crystal & symmetry & case & method & remark & result \\
\hline
CH2CHCHCH2* → CH2CHCHCH* + H* on Ru(0001) & - & - & harmonic transition-state theory on r²SCAN+rVV10//rev-vdW-DF2 & the same calculation in rev-vdW-DF2 missed its lab check on barriers & lg(k_fwd/s⁻¹) at 200 °C 10.2; lg(k_fwd/s⁻¹) at 300 °C 10.7; lg(k_fwd/s⁻¹) at 400 °C 11.1; common logarithm of the rate constant of the back reaction in s⁻¹ per site, at 300 °C and unit coverages 6.9; log10 of the reactive uptake coefficient per gas-surface collision at T = 300 °C 0.0 \\
amorphous SiO2 slab bearing 4.1 OH per square nanometer of surface & - & band of the O-H stretch of weakly hydrogen-bonded OH bonded to Si (2 modes per cell) at the reacting site after the step O-H* + O-MoCl4* → (O)2MoCl3* + HCl (earlier: MoCl5 binds at O-H and loses Cl as HCl), 1.5 nm² surface cell & r²SCAN+rVV10 & not checked against measurements; one small patch, and a learned potential made the glass; the product may have lower forms & IR intensity per cell with the field normal to the surface 97 km/mol \\
bare AlN(10-10) surface & - & Si atom (bonded to 3 C and N) of intact adsorbed SiMe3(NMe2), coverage 1.08 × 10¹⁴ cm⁻² & HSE06 ΔSCF on r²SCAN+rVV10 geometries & its lab check passed, but had no case like this; at best metastable, as a reacted form is lower & Si 2p3/2 BE (vs. E_vac of the adsorbate-free surface, one-point calibration to experiment) 106.17 eV \\
fluorine substituting for oxygen in amorphous InGaZnO4 with a low density of 5.24 g/cm³ & - & in place of an O atom that was bonded to two Zn (1.99, 2.00 Å) and two In (2.05, 2.16 Å) & HISS & a learned potential made the glass; not checked against measurements; one site in one model; the ion has left its site, so it's more like an interstitial near a neutral vacancy & (+/-) defect level below the bottom of the conduction band 0.11 eV \\
3-layer stack of WSi2N4 in AbBcBbA BaAcAaB AbBcBbA stacking & - & stacking notation starts at the bottom, capitals mark anions & r²SCAN+rVV10 & not checked against measurements & mean on-site electrostatic potential of layer 2 with respect to that of layer 1 (layers labeled from the bottom) 6.1 mV; transferred electron density Δn from layer 1 (lower) to layer 2 (upper) 0.00 ×10¹² cm⁻²; mean on-site electrostatic potential of layer 3 with respect to that of layer 2 (layers labeled from the bottom) -6.1 mV; transferred electron density Δn from layer 2 (lower) to layer 3 (upper) 0.00 ×10¹² cm⁻² \\
gallium nitride & - & vacancy-vacancy pair (V_N–V_Ga), charge -2, atom: N with 3 Ga at 1.85 to 1.86 Å, 2.1 Å from the defect & PBEsol ΔSCF on r²SCAN geometries & such values missed their lab check & ΔE_B(N 1s) relative to the perfect crystal -2.10 eV \\
monoclinic hafnium oxide & P21/c, #14 & Al replacing Hf (Al_Hf), total magnetic moment 1 μB for q = 0 and 0 μB for q = -1 & HISS & the same atoms are lower as another defect; such values missed their lab check & emission FWHM at 0 K for electron capture in charge state 0 0.57 eV \\
4H-silicon carbide & P63mc, #186 & Fe replacing Si (Fe_Si), 4H polytype, hexagonal silicon site, q = -1, 5 unpaired spins & DFT-r2SCAN & - & Fe off-site displacement Δr 0.00 Å \\
MgO & Fm-3m & vacancy of Mg next to interstitial H, in its lowest form at each charge & HSEsol & not checked against measurements & relaxation volume at charge -1, Fermi level at the top of the valence band 2.3 Å³; relaxation volume ΔV_rel of the -1 charge state, Fermi energy at the conduction band edge -7.9 Å³; lower bound over defect orientations of the formation energy change per unit tensile biaxial strain in the (001) plane, charge -1, Fermi level at VBM -72 meV/%; biaxial strain coefficient of the defect formation energy ((001) plane, tensile positive), highest value over all orientations, charge state -1, Fermi energy at the valence-band edge -15 meV/%; rate of change of the formation energy with uniaxial-stress tensile strain along [110], q = -1, Fermi energy at the valence band edge, lowest value over orientations -34 meV/%; max. dE_f/dε over orientations (uniaxial stress ∥ [110], tensile ε > 0, q = -1, E_F = E_VBM) -7 meV/% \\
silicon & - & Zn-Sn pair (Zn_Si–Sn_Si), charge -2, atom: Zn with 3 Si at 2.31 to 2.32 Å and 1 Sn at 2.52 Å, part of the defect & HSE06 ΔSCF on r²SCAN geometries & such values missed their lab check, which had only other elements; one k-point can split like atoms by about 0.3 eV & Zn 2p BE shift referenced to the zinc-on-silicon defect with charge -2 0.05 eV \\
3C-SiC (F-43m) with Bi on 3.12% of the C sites (1.5×10²¹ cm⁻³) & - & periodic array of neutral dopants, at the undoped r2SCAN lattice & DFT-r2SCAN & the same calculation in HSE06 missed its lab check & change in the electron optical mass on including SOC (rigid bands of the undoped host filled with as many electrons) 0.0 % \\
bare Mo(110) slab & - & C atom (in C10H24MoN3; bonded to 3 H and C; one of 6 alike) of reacted Mo(NtBu)2(NMe2)2 (split into C10H24MoN3 (on Mo) and C2H6N (on Mo)), coverage 0.65 × 10¹⁴ cm⁻² & r²SCAN ΔSCF on r²SCAN+rVV10 geometries & its lab check passed, but had no case like this; other products may be lower & C 1s XPS peak position on a Fermi-referenced binding-energy scale calibrated with one measured line 284.83 eV \\
gaseous Nb(NtBu)Cl⁺ & - & doublet, cation of: (tert-butylimido)chloroniobium & ωB97X-D3(BJ) & - & Hirshfeld charge q(Nb) 1.04 e; Hirshfeld charge of the tert-butylimido group 0.05 e; Hirshfeld charge q(Cl) -0.09 e; Hirshfeld spin density on Nb 1.03; Hirshfeld spin population on the NtBu ligand -0.05; Hirshfeld spin density on Cl 0.02 \\
SiO + I⁻ channel of DEA to gaseous SiOI & - & - & B2GP-PLYP-D3(BJ)//ωB97X-D3(BJ) & not checked against measurements & thermodynamic energy threshold E_thr at 0 K -2.35 eV \\
amorphous In-Ga-Zn oxide (In:Ga:Zn = 5:1:3) & - & O atom (bonded to 2 In and 2 Zn at 2.00 to 2.21 Å), defect-free, quenched sample 4 & r²SCAN with semicore states & such values missed their lab check; a learned potential made the glass & NQCC C_Q for ¹⁷O -3.13 MHz \\
LaRu3B2 & P6/mmm, #191 & r2SCAN-relaxed structure & r²SCAN+SOC + Boltzmann transport with a constant mean free path & the same calculation in r2SCAN missed its lab check & apparent carrier concentration from the magnitude of the mean Hall coefficient at 295 K 8.35 ×10²² cm⁻³; Hall mobility per nm of mean free path at 295 K 0.680 cm² V⁻¹ s⁻¹ \\
bare, unpassivated (0001) surface of the α polymorph of Al2O3 & - & Cl atom (bonded to Ta, and to Al of the surface; one of 3 alike) of intact adsorbed TaCl5, coverage 0.73 × 10¹⁴ cm⁻² & HSE06 ΔSCF on r²SCAN+rVV10 geometries & its lab check passed, but had no case like this & Cl 2p3/2 BE (vs. E_vac of the adsorbate-free surface, one-point calibration to experiment) 204.79 eV \\
gas-phase reaction InMe2(NEt2) → InHMe2 + EtN=CHMe & - & - & PBE0-D3(BJ) & not checked against measurements & one-step enthalpy of the transition state relative to the reactants at 298 K 119.9 kJ/mol; one-step activation entropy at 298 K and 1 bar -15 J/(mol K) \\
Ir & Fm-3m & Ga on Ir's site at the 1/2⟨110⟩ 60° dislocation, Burgers vector 1/2⟨110⟩, line along ⟨110⟩, glide plane (111), one defect per 8.1 Å of line & RPBE on PBEsol geometries & the same calculation in r2SCAN missed its lab check in other metals & defect–dislocation interaction energy, with attraction counted as positive 0.57 eV \\
gaseous AlMe3(py) & - & name: trimethyl(pyridine)aluminium & ωB97M-V without VV10//ωB97X-D3(BJ) & - & dipole moment μ 6.76 D \\
the gas-phase reaction In(OMe)3 → In(OMe)2 + OMe & - & - & a collision-limit estimate on PBE0-D3(BJ) & not checked against measurements & log10 k_∞ (s⁻¹), upper bound, 200 °C -9.0; log10 k_∞ (s⁻¹), upper bound, 300 °C -4.1; log10 k_∞ (s⁻¹), upper bound, 400 °C -0.7 \\
the gas-phase reaction ZnCl(SH) → ZnCl + SH & - & - & PBE0-D3(BJ) & not checked against measurements & BDE at 298 K 342.0 kJ/mol; ΔrS(298 K, 1 bar) 136 J/(mol K) \\
isolated system of one neutral fluorine atom and one neutral platinum atom & - & lowest state found, E(AB) − E(A) − E(B) & scalar-relativistic ωB97M-V & not checked against measurements & interaction energy at a separation of 0.6 Å 566.2 eV; interaction energy at a separation of 0.7 Å 318.1 eV \\
distorted cubic TaN(100) without adsorbates & - & surface Ta atom (bonded to 5 N, and to Xe of the adsorbate; 0.7 Å below the adsorbate-free surface's top heavy atom) beside reacted XeF2 (split into Xe (on Ta) and 2 × F (on Ta)), coverage 0.65 × 10¹⁴ cm⁻² & RPBE ΔSCF on r²SCAN+rVV10 geometries & its lab check passed, but had no case like this; the thin slab distorts; the surface is metastable, as it has a lower form; the slab is probably too thin, so it may be 0.4 eV off; its calibration, in a metal, may not carry over; other products may be lower & Ta 4f7/2 XPS peak position on a Fermi-referenced binding-energy scale calibrated with one measured line 23.84 eV \\
amorphous InGaZnO_x (In/Ga/Zn molar ratio 1/3/6) & - & Zn atom (neighbours O at 1.93, 2.07 and 2.17 Å; H at 1.59 Å; nearest metal Ga at 2.72 Å; 1.59 Å from the defect) at an O vacancy holding one H (charge 0; as H on metal; the missing O was bonded to 1 Ga and 2 Zn; nearest metals Ga at 1.7 Å, Zn at 1.8 Å, Zn at 2.2 Å, Zn at 2.6 Å and Ga at 3.2 Å) & DFT-r2SCAN & a learned potential made the glass; this form is never the stable one in HSE06 & s-channel spin population in the atom's projector augmented-wave sphere -0.006 electrons; p-orbital spin population in the atom's PAW sphere 0.017 electrons; d-orbital spin population in the atom's PAW sphere 0.030 electrons \\
amorphous InGaZnO_x (In/Ga/Zn molar ratio 4/2/3) & - & O atom (bonded to 2 In and 1 Ga; 1.74 Å from the defect) at an O vacancy holding two H (charge +2; as one H on metal and a hydroxyl; the missing O was bonded to 3 In; nearest metals In at 2.0 Å, In at 2.2 Å, In at 2.2 Å, Ga at 3.0 Å and Zn at 3.1 Å) & DFT-r2SCAN & such values missed their lab check; a learned potential made the glass & NQCC C_Q for ¹⁷O 4.10 MHz; electric-field-gradient (EFG) asymmetry η 0.63 \\
CH3C(CH2)NH2 on Cu(111) & - & - & optB88-vdW//rev-vdW-DF2 & the same calculation in rev-vdW-DF2 missed its lab check & E_ad (negative = bound) -0.91 eV; formation energy w.r.t. CH4(g) + NH3(g) + H2(g) 2.31 eV \\
rhodium & Fm-3m, #225 & Y solute substituting for Rh at the 60° dislocation with Burgers vector 1/2⟨110⟩, 1/2⟨110⟩(111) slip system, dislocation line along ⟨110⟩, one defect every 8.0 Å along the dislocation & DFT-PBEsol & the same calculation in r2SCAN missed its lab check in other metals & defect–dislocation interaction energy, with attraction counted as positive 1.22 eV \\
V_O–2H complex near the interface of a-HfO2 on a-InGaZn4O7 & - & 0.6 Å into the a-InGaZn4O7 from interface 1 & HISS & one site in one model; a nearby site is lower; a lower state of another sort isn't counted; includes a wider rearrangement of the stack; a lower structure may be missing; the passivant doesn't stay bonded at the defect; not checked against measurements & binding energy of 2 H relative to free atoms (positive = bound), with the Fermi level at the valence band maximum of amorphous InGaZn4O7 10.66 eV; binding energy of 2 H relative to free atoms (positive = bound), with the Fermi level at midgap of amorphous InGaZn4O7 7.27 eV \\
amorphous WO3 with an OH density of 4.1 nm⁻², as a model of native W oxide & - & reaction [C2H3O2]* + Ru(EtCp)2 → EtCp* + [C2H3O2]Ru(EtCp) (Ru(EtCp)2 = bis(ethylcyclopentadienyl)ruthenium) at a full inhibitor layer of acetic acid (bound by AcOH + OH* → C2H3O2* + H2O; 3.4 per nm²), less one molecule per cell,, surface cell area 1.46 nm² & r²SCAN+rVV10 & not checked against measurements; a higher saddle may lie on the way; an inhibitor lifts off the surface, over an unknown barrier; from a constrained structure, not a true saddle; its electronic state is in doubt; may be too low, as electrons probably enter the slab's coarsely sampled conduction band; one patch of a glass that a learned potential made & surface reaction barrier starting from the adsorbed state 2.38 eV \\
single Mo atom on Se-deficient freestanding monolayer 1H-MoSe2, one Se atom removed from the top surface & - & adatom site after deposition from below & r²SCAN+rVV10 & this method missed its lab check & Δz from the sheet mid-plane (positive upward) -3.26 Å \\
solid Hf(C5H5)2(CH6B)2 (CH6B has SMILES [BH3-]C) & - & molecular crystal, space group Pna21, 4 formula units per primitive cell, hypothetical packing copied from the Zr analogue & PBE0-D4//rev-vdW-DF2 & the same calculation in rev-vdW-DF2 missed its lab check on differences between like compounds & sublimation energy excluding zero-point and thermal contributions 101.5 kJ/mol; sublimation enthalpy at 298 K from the static energy with a −2RT correction 96.6 kJ/mol; D4 dispersion contribution to the static sublimation energy 98.7 kJ/mol \\